First-principles data

amorphous Ga-Zn-O with Ga:Zn = 1:2, Zn atom (bonded to 4 O; 3.61 Å from the defect) (the lower in shift of 2 such) at an O vacancy holding two H (charge 0; as two H on metals; the missing O was bonded to 2 Ga and 1 Zn; nearest metals Zn at 1.7 Å, Ga at 2.3 Å, Ga at 2.3 Å, Zn at 3.4 Å and Ga at 3.4 Å) | r2SCAN meta-GGA (remark: not checked against measurements; a learned potential made the glass; with the core hole its sign may differ) | ΔE$_{B}$(Zn 1s, initial state) with respect to the pristine-film Zn average -0.19 eV | ΔE$_{B}$(Zn 1s, initial state) with respect to the same site in the defect-free cell -0.06 eV